Formula	System	Method	Remark	Result
amorphous SiO2 with 4.1×10¹⁴ OH/cm²	reaction O-[C5H15N2Si]* + MoO2Cl2 → O-MoOCl2(O[C5H15N2Si])* at a full inhibitor layer of tris(dimethylamino)(methyl)silane (bound by SiMe(NMe2)3 + H* → SiC5H15N2* + C2H7N; 1.4 per nm²), surface cell area 1.45 nm²	r2SCAN+rVV10	an unconfirmed saddle; one patch of a glass that a learned potential made; other bonds change too; the slab has a lower form	Bader charge on the reacting Si atom in the transition state 3.15 e; Bader charge on the reacting Mo atom in the transition state 2.60 e
clean TiN (100) facet	reaction Si(nPr)Cl3 → SiC3H7Cl2* + Cl* (Si(nPr)Cl3 = trichloro(propyl)silane), surface cell area 1.16 nm²	r2SCAN+rVV10	its electronic state is in doubt	Bader charge on the reacting Si atom in the transition state 2.46 e; Bader charge on the reacting Cl atom in the transition state -0.78 e
amorphous Si3N4 with 4.3 NH2 and 4.3 NH per 100 Å² of surface	reaction [C2H3O2]* + Mo(NMe2)4 → NMe2* + [C2H3O2]Mo(NMe2)3 (Mo(NMe2)4 = tetrakis(dimethylamido)molybdenum) at a full inhibitor layer of acetic acid (bound by AcOH + NH2* → C2H3O2* + NH3; 4.3 per nm²), surface cell area 1.16 nm²	r2SCAN+rVV10	one patch of a glass that a learned potential made; the slab has a lower form	Bader charge on the reacting Si atom in the transition state 3.13 e; Bader charge on the reacting O atom in the transition state -1.43 e; Bader charge on the reacting Mo atom in the transition state 2.13 e; Bader charge on the reacting N atom in the transition state -1.17 e
bare C54-TiSi2(001)	reaction [C4H7O]* + Hf(NMe2)4 → NMe2* + [C4H7O]Hf(NMe2)3* (Hf(NMe2)4 = tetrakis(dimethylamido)hafnium) at a full inhibitor layer of butanal (bound by butanal → C4H7O* + H*; 3.8 per nm²), less one molecule per cell,, 1.57 nm² cell	r2SCAN+rVV10	an unconfirmed saddle; the slab has a lower form	Bader charge on the reacting Si atom in the transition state -0.30 e; Bader charge on the reacting O atom in the transition state -1.17 e; Bader charge on the reacting Hf atom in the transition state 2.48 e; Bader charge on the reacting N atom in the transition state -1.19 e